Simulation summary

crystal & space group & case & method & result \\
\hline
Y$_4$HfRu & P4/mmm & keeping the Sc$_4$HfRu lattice & r²SCAN & average nearest-neighbor distance 2.956 Å; avg. 1NN shell distance (Y site) 3.209 Å \\
Al$_3$GaP$_2$As$_2$ & Amm2 & +1.6% uniaxial strain parallel to [100] & r²SCAN & computed E$_g$^dir 1.662 eV \\
Ir$_3$Ga$_2$B & Pmm2 & - & HSE06 & volume 13.1 A^3/atom \\
Mg4RhCu & I422 & - & MACE-MPA-0 (machine-learned potential) & E$_{form}$ -0.28 eV per atom \\